Simulation summary

r²SCAN run on LaRh2Li4 (space group I4/mmm) finished: formation enthalpy = -0.07 eV per atom
DFT-LDA run on SrCaNCl (space group P63mc) (remark: doubtful: it includes the strain energy of another functional's geometry) finished: formation enthalpy = -1.78 eV per atom
DFT-LDA run on Au2Ga2S3Se (space group R3m) (remark: doubtful: it includes the strain energy of another functional's geometry) finished: formation enthalpy = -0.10 eV per atom
DFT-LDA run on Ba3SrMg2P4 (space group Cm) (remark: doubtful: it includes the strain energy of another functional's geometry) finished: formation enthalpy = -1.06 eV per atom
MACE-MPA-0 (machine-learned potential) run on PdP2O6 (space group Pmna) finished: formation enthalpy = -1.89 eV per atom
r²SCAN run on BeSnPAs (space group I212121) finished: formation enthalpy = -0.27 eV per atom
PET-OMAD-S (machine-learned potential) run on ordered Al0.5In0.5P (space group Cm) finished: formation enthalpy = -0.37 eV per atom
GGA-PBEsol run on TlNO3 (space group R3m) finished: formation enthalpy = -0.65 eV per atom [experimental value: TlNO3 (orthorhombic, Pnma): formation enthalpy -242 kJ/mol (298 K)]